Computed values

Ir-Sn compound IrSn₂ in Fm-3m, r²SCAN geometry / r2SCAN / mean Fermi velocity vF 8.80 ×10⁵ m/s
a free-standing (111) film of 5 cation layers cut from polar orthorhombic (Pca21) ZrO2, polar axis c, with 1 NH3 taken up on each face per 46 Å² cell / r²SCAN+rVV10 (remark: not checked against measurements) / mean bond length in cation plane 1 from the P+ surface 2.124 Å / mean bond length in cation plane 2 from the P+ surface 2.138 Å / mean bond length in cation plane 3 from the P+ surface 2.137 Å / mean bond length in cation plane 4 from the P+ surface 2.139 Å / mean bond length in cation plane 5 from the P+ surface 2.137 Å
Ti in place of one Si atom in the top plane of the Si-terminated IrSi(011) surface, axes b < a < c / rev-vdW-DF2 (remark: this method missed its lab check on pure metals) / Ti_Si defect formation energy with chemical potentials from solid Ti and solid Si 0.23 eV
the reaction cyclo[C(CC)CHCHCHCH]* → CHCHCHCHCCC* on Mo(110) / optB88-vdW//rev-vdW-DF2 (remark: not checked against measurements) / ΔE_rxn (species adsorbed separately) -0.09 eV
Al on Hf's site in a stack of orthorhombic Hf0.5Zr0.5O2 between W(001) electrodes, 3.1 Å from the electrode's outer plane at interface 1, in the orthorhombic Hf0.5Zr0.5O2, at a site bonded to 6 O, 7.5×10¹³ per cm² / LAK (remark: one site in one model; far spins add noise; not checked against measurements) / E_f(EF = electrode Fermi level) vs. fcc Al and hcp Hf 2.08 eV
Al₂O₃/Al₀.₂₅Ga₀.₇₅N(0001) stack, model's 36 N atoms bonded to three Ga and one Al in the Al0.25Ga0.75N in a stack / PBEsol on HSE06 geometries (remark: atoms' shifts narrowly missed their lab check; one small model of the interface; the glass has partly ordered) / ⟨ΔEB⟩ of N 1s (initial state, zero at the mean line inside the Al₀.₂₅Ga₀.₇₅N) -0.02 eV / lowest initial-state shift ΔEB of the N 1s level relative to its mean in the interior of the Al₀.₂₅Ga₀.₇₅N -0.26 eV / highest initial-state contribution to the N 1s XPS shift from the mean line inside the Al₀.₂₅Ga₀.₇₅N 0.19 eV
elementary step SiF₃CH₃* → CH₃* + SiF₃* on NiSi(111) with mixed Ni/Si termination / r²SCAN+rVV10//rev-vdW-DF2 (remark: not checked against measurements) / ΔE_rxn (species adsorbed separately) -1.14 eV
a-SiC:H with 42 at.% H (modeled as Si₄₀C₄₄H₆₀), reaction Si-H + NH3 → Si-NH2 + H2 of one molecule with one Si-H bond, single representative site, d(Si–H) = 1.49 Å, attacked Si coordination: 2 H + 2 C, leaving H coordination: 1 Si / transition-state theory on r²SCAN+rVV10 (remark: not checked against measurements; the glass is a bond-switching model; no tunnelling or back reaction) / log10 of the frequency factor in s⁻¹ at 900 °C, zero-point term included 12.1
the transition state of the gas-phase oxidative addition Ru(C2H5)Cp(CO) + CH4 → RuH(C2H5)(CH3)Cp(CO), singlet path, step 1 of 2 / ωB97X-D3(BJ) / imaginary frequency magnitude 82 cm^-1 / Hirshfeld fragment charge (first reactant) 0.00 e
indium gallium zinc oxide in P2/m, Crᵢ diffusion, with its cations ordered, path: the lowest for long-range travel along one line, charge +3 / HSE06 (remark: depends on the cell's size; not checked against measurements) / migration energy ΔEm 1.39 eV
rutile stannic oxide, N_O-Hᵢ, charge +1, spin 1/2, about Cs symmetry, nucleus: H with 1 O at 0.98 Å, part of the defect, 3.05 Å from the atom with the most spin / DD-PBE0 on HSE06 geometries (remark: a lower, rearranged state exists) / isotropic hyperfine constant a of the ¹H nucleus 0.66 MHz / T(¹H) (A∥ = A_iso + 2T) 2.49 MHz / Voronoi atomic spin population ρ 0.000 electrons
the gas-phase dissociation PhCF3 → Ph + CF3, parent molecule: trifluoromethylbenzene / B2GP-PLYP-D3(BJ)//ωB97X-D3(BJ) (remark: not checked against measurements) / bond strength (BDE, 0 K) 4.67 eV
amorphous HfO₂ with a surface OH density of 6.7 nm⁻², F atom (bonded to 2 Hf of the surface) of reacted ClF3 (split into ClF (with no bond to the surface) and 2 × F (on Hf)), surface coverage 0.84 nm⁻² / r²SCAN on r²SCAN+rVV10 geometries (remark: one small patch, and a learned potential made the glass; other products may be lower) / initial-state Bader charge of F (no core hole) -0.77 e / q_Bader(F) with the core hole (hole charge included) -0.03 e / Bader electrons gained by the adsorbate upon core-hole creation (overestimates the charge transfer) 0.24
Si₄O₅N₂ (amorphous), one Ar atom, at the migration bottleneck of one glass model, inside a ring with 7 Si, 3 N and 4 O members, centred 2.15 Å from the nearest atom before gas insertion, tightest contact 2.57 Å from guest Ar to host O / rev-vdW-DF2 on r²SCAN+rVV10 geometries (remark: not checked against measurements; a learned potential made the glass) / gas permeation barrier, taken as the maximum insertion energy along the easiest path through the glass with respect to the free gas 1.49 eV / percolation barrier for diffusion through the glass, measured from the deepest site 1.52 eV
dissociation of adsorbed CH₃CH(CH)NC(CH₃)N into adsorbed CH₃CH(C)NC(CH₃)N and H on Co(0001) / harmonic transition-state theory on rev-vdW-DF2 (remark: this method missed its lab check on barriers) / log10(kf/s⁻¹) at 200 °C 8.7 / log10(kf/s⁻¹) at 300 °C 9.5 / log10(kf/s⁻¹) at 400 °C 10.1 / common logarithm of the rate constant of the back reaction in s⁻¹ per site, at 300 °C and unit coverages 7.0
gaseous Ir(CO)(NO)⁻, doublet, anion of: carbonyl(nitrosyl)iridium / ωB97X-D3(BJ) / Ir-C internuclear distance 1.820 Å / Ir-N internuclear distance 1.807 Å / C–Ir–N angle 138 degrees